Calculated properties

- CaFePN (P4/nmm), Cd substituting for Ca, 1 in 8: optB88-vdW (remark: doubtful: it includes the strain energy of another functional's geometry) substitution energy E_sub 4.20 eV
- Y2IrGa3 (P63/mmc), Al substituting for Ga, 1 in 18: hybrid DFT (HSE06) (remark: doubtful: it includes the strain energy of another functional's geometry) substitution energy E_sub -0.07 eV
- barium vanadium oxide (Ba2VO4) (P21/c, No. 14), substitutional P on the O site (P_O) (site 3 of 4), 1 in 16: DFT-PBEsol substitution energy E_sub 3.53 eV
- Cu2CdGeS4 (I-42m), Si substituting for Ge, 1 in 4: DFT (r2SCAN) substitution energy E_sub -0.93 eV
- C14 Be2W (P63/mmc, No. 194), substitutional Ta on the W site (TaW), 1 in 12: revTPSS (remark: doubtful: it includes the strain energy of another functional's geometry) substitution energy E_sub 0.25 eV
- PdAl2 (Pnma), Ga substituting for Al (10-fold site), 1 in 16: hybrid DFT (HSE06) substitution energy E_sub 0.20 eV
- M-type lutetium orthotantalate, substitutional Y on the Lu site (YLu), 1 in 4: DFT (LDA) (remark: doubtful: it includes the strain energy of another functional's geometry) substitution energy E_sub -0.31 eV
- Pt2Si (P31m), V substituting for Pt (4-fold site), 1 in 18: DFT (r2SCAN) (remark: doubtful: a reported test of magnetic order or of stability may not show what is said of it) substitution energy E_sub 0.75 eV
- MnAl (manganese aluminum) (P4/mmm, No. 123), substitutional Pb on the Al site (PbAl), 1 in 16: DFT (LDA) (remark: doubtful: it includes the strain energy of another functional's geometry) substitution energy E_sub 2.83 eV
- W2N3 (P63/mmc), O substituting for N (3-fold site), 1 in 24: r2SCAN+rVV10 substitution energy E_sub -3.15 eV
- Ru2PtAl3 (Cmmm), Cd substituting for Al (14-fold site), 1 in 12: MACE-MPA-0 (machine-learned potential) substitution energy E_sub 2.71 eV
- D019 Ga3Pu, substitutional Zn on the Ga site (ZnGa), 1 in 18: PET-OMat-S (machine-learned potential) (remark: not the ground state) substitution energy E_sub 0.40 eV
- ordered Hg0.6Zn0.4Se (Cm, No. 8), substitutional Bi on the Hg site (BiHg) (site 2 of 3), 1 in 9: DFT (r2SCAN) (remark: doubtful) substitution energy E_sub 1.01 eV
- V-W compound V2W (Fd-3m, No. 227), substitutional Cr on the vanadium site (Cr_V), 1 in 16: PET-OMat-S (machine-learned potential) substitution energy E_sub 0.11 eV
- barium strontium silver phosphide (BaSrAg2P2) (P-3m1, No. 164), substitutional S on the P site (SP), 1 in 8: PET-OMat-S+D3(BJ) (machine-learned potential) substitution energy E_sub -0.78 eV
- Ge3P4 (P-43m, No. 215), substitutional Si on the Ge site (SiGe), 1 in 24: hybrid DFT (HSE06) (remark: doubtful: it includes the strain energy of another functional's geometry) substitution energy E_sub -0.37 eV
- tetragonal AlPt3 (P4/mbm, No. 127), substitutional Ta on the Pt site (TaPt) (site 3 of 3), 1 in 24: PET-OMAD-S (machine-learned potential) (remark: doubtful: a label or description may not fit the structure that was computed) substitution energy E_sub -0.92 eV
- LaRhNiAl2 (Cmme), Ir substituting for Rh, 1 in 6: DFT (r2SCAN) substitution energy E_sub 0.01 eV
- stannite copper cobalt tin selenide, substitutional Ge on the Sn site (GeSn), 1 in 4: MACE-MPA-0 (machine-learned potential) substitution energy E_sub 0.29 eV
- hexagonal titanium diboride, substitutional Al on the Ti site (AlTi), 1 in 8: DFT (LDA) (remark: doubtful: it includes the strain energy of another functional's geometry) substitution energy E_sub 3.57 eV
- monoclinic InVO4 (C2/m), Sb substituting for In (site 1 of 2), 1 in 4: DFT (r2SCAN) substitution energy E_sub 1.79 eV
- Mg4Pd3In (P4/mmm), Ag substituting for Mg, 1 in 16: DFT (LDA) (remark: doubtful: it includes the strain energy of another functional's geometry) substitution energy E_sub 0.69 eV
- SnPtS3Se (Cm), As substituting for Se (next to 3 Sn), 1 in 6: HSE06+D3(BJ) (remark: doubtful: it includes the strain energy of another functional's geometry) substitution energy E_sub 2.03 eV
- hafnium niobium aluminum carbide (Hf3NbAl2C2) (P3m1, No. 156), substitutional Zn on the Al site (ZnAl) (next to 6 Al, 3 Hf and 3 Nb), 1 in 8: PET-OMat-S (machine-learned potential) substitution energy E_sub 0.66 eV